First-principles data

crystal  space group  method  remark  net spin moment [μB per atom]
BiScS3  Pnma  HSE06+D3  -  0.00
Pt2B  P-3m1  vdW-DF-cx  -  0.00
Y$_2$O$_2$CN$_2$  P-3m1, #164  r2SCAN meta-GGA  -  0.00
Hf$_4$C$_3$O$_2$  P-3m1, #164  r2SCAN meta-GGA  -  0.00
titanium niobium selenide (TiNb$_{12}$Se$_{25}$)  Pm, #6  r2SCAN+rVV10  the magnetic order is undecided  0.17
Rb2Ti2O5  Cmce  r2SCAN meta-GGA  -  0.00
lanthanum copper rhodium oxide (La$_7$Cu$_8$RhO$_{16}$)  P-1, #2  r2SCAN meta-GGA  -  0.00
TiTaAl$_2$ intermetallic  P4/mmm, #123  OFR2  -  0.00
FrTh2As3  P-6m2  r2SCAN+rVV10  -  0.00
UNa$_2$SiO$_6$  P4$_2$/m, #84  r2SCAN meta-GGA  -  0.00
KMoO$_4$H  P2$_1$/c, #14  r2SCAN meta-GGA  -  0.00
ScBO  R-3m, #166  r2SCAN meta-GGA  -  0.00